| crystal | symmetry | case | theory | remark | result |
|---|---|---|---|---|---|
| tetragonal Pt3Cu2Al10 | I4/mmm | neutral antisite Al on the Pt sublattice (AlPt) (site 1 of 2), 30-atom cell | r2SCAN+SOC | - | D(E) averaged from about 0.4 eV below to about 0.4 eV above E_F 0.320 states/eV per atom |
| cubic Ca2BiO4 | Fd-3m | neutral Bi vacancy (VBi), 56-atom cell, from the pure elements | DFT-LDA | doubtful: it includes the strain energy of another functional's geometry | formation enthalpy 6.20 eV |
| Ca8Rh | Fm-3m | - | HISS | - | calculated bandgap energy 0.00 eV |
| tetragonal Sc2Zr2BiAs | I4mm | Pb substituting for Bi (PbBi), 1 in 5 | r2SCAN+SOC | - | D(E) averaged from about 0.4 eV below to about 0.4 eV above E_F 0.847 states/eV per atom |
| Mg3RhAg2 | - | film, in (101) orientation,, about 9 Å thick (on the ordered crystal's own axes) | HSE12s+SOC | doubtful | D(E) averaged from about 0.2 eV below to about 0.2 eV above E_F 0.350 states/eV per atom |
| triclinic ordered Mg0.8Zn0.2In | P-1 | - | PBEsol+D3(BJ) | doubtful: it includes the strain energy of another functional's geometry | ΔH_f -0.07 eV/atom |
| triclinic Ba2Pd4SbS7 | P1 | far pair | MACE-MPA-0 (machine-learned potential) | - | pair interaction energy E_int (negative values indicate attraction) -0.959 eV |
| Fe15Co | Pm-3m | neutral Fe vacancy (site 1 of 4), 32-atom cell, Co-rich | SOGGA | doubtful: it includes the strain energy of another functional's geometry | formation enthalpy 2.48 eV |